First-principles data

Formula & Space group & Case & Functional & Nearest-neighbor distance averaged over all atoms [Å] & Height difference between the highest and lowest nuclei in the film [Å] & Shortest interatomic distance [Å] \\
\hline
ScAlN2 & R-3m & (11-20) surface, 7.6 Å film & DFT-PBEsol & 2.011 & 6.133 & 1.939 \\